r²SCAN+rVV10 gives rhombohedral Sc2Te2Se (R-3m) a bulk modulus K of 33 GPa.
r²SCAN gives a neutral N monovacancy in tetragonal Sr6In2NF (I4/mmm) a vacancy-induced change in total magnetic moment of 0.05 Bohr magnetons.
r²SCAN gives the (211) surface of YNi4As2 (P42/mnm) (no spin) a vacuum work function of 4.21 eV.
HSE06 gives tetragonal BaAgMnAlS4 (I-4) a mean atomic volume of 23.4 Å3/atom.
r²SCAN+rVV10 predicts that TlSc13Te20 (C2/m) has a theoretical bandgap energy of 0.60 eV.
HSE06 predicts that a neutral O monovacancy in orthorhombic LaYO3 has a vacancy-induced change in total magnetic moment of 0.00 Bohr magnetons.
r²SCAN predicts that Hf2B2O7 (Pnma) has a D_calc of 7.64 g/cm3, a decomposition energy ΔEd (compound minus competing phases) of 11 meV per atom and a cohesive energy of 7.33 eV per atom.
the study of adsorption in HSE06+D4 (starting from r²SCAN's structures) predicts that a (001)-oriented surface of tetragonal TiNbV2O9Cl (P4/n) (slab: large) has an adsorption energy of hydrogen from HSE06 with the D4 dispersion correction of -0.55 eV.
r²SCAN+rVV10 predicts that the (110) surface of Mg3Hg4Si3S13 (P-43n) (remark: perhaps lowered by a distortion) has an E_surf of 0.23 J/m².
r²SCAN predicts that a (001)-oriented surface of tetragonal ZrRuTe (P4/nmm) has an E_surf of 0.07 J/m².
r²SCAN gives NaTi2TaN4 (P63/mmc) (no spin) a D_calc of 6.90 g/cm3, a cohesive energy of 6.13 eV per atom and a D(EF) of 0.013 per eV per atom.
r²SCAN gives rhombohedral UScC2 (R-3m) an elastic shear modulus of 86 GPa and a tensile modulus of 217 GPa.